First-principles data

Compound; Space group; Case; Theory; Result
orthorhombic Ba2CaBi2; Pnma; temperature: 300; r2SCAN+rVV10; "LTC in the direction of easiest heat flow at 300 K from the phonon Boltzmann equation at the r2SCAN level 0.55 W/(m·K); average lattice thermal conductivity κ_L at 300 K without isotope scattering (Boltzmann transport equation, r2SCAN) 0.44 W/(m·K); proportion of heat-carrying phonon scattering due to four-phonon interactions in an r2SCAN BTE calculation at 300 K 15.0 %; cutoff MFP giving half of the total lattice thermal conductivity at 300 K by the BTE with the r2SCAN meta-GGA 8.7 nm; κ_lat along the a axis at 300 K from the phonon Boltzmann equation in r2SCAN 0.33 W/(m·K); lattice thermal conductivity along the b axis at 300 K (BTE, r2SCAN) 0.55 W/(m·K)"
rhombohedral Bi4PdTe3; R3m; -; r2SCAN+rVV10; volume 31.1 Å3/atom
orthorhombic LaRuRh2Si2; Imma; spin-orbit: if heavy; anisotropic Eliashberg theory in r2SCAN; anisotropic Eliashberg Tc with the r2SCAN functional (incl. SOC correction, if any) 0.8 K
cubic Sr3PbSeS3; Pm-3m; -; G0W0 from r2SCAN; "G0W0 Fermi surface complexity factor for holes 0.9; G₀W₀ quasiparticle hole mass in the direction of smallest mass 0.20 m0; hole mass m_h at the G_0W_0 level (max. over directions) 0.20 m0; assured G₀W₀ valence-band complexity factor 0.9; assured G0W0 hole DOS effective mass 0.18 m0"
tetragonal SrIr2Sb2(101) slab; P4/nmm; -; r²SCAN; WF 3.19 eV
tetragonal WOF4(100) slab; I4; -; r²SCAN; γ_surf 0.06 J/m²
orthorhombic RhPS; Pca2_1; -; r2SCAN+rVV10; "elastic shear modulus 115 GPa; elastic modulus 284 GPa"
rhombohedral Mg2Re2Te5; R-3; -; r²SCAN; "elastic shear modulus 10 GPa; elastic modulus 25 GPa"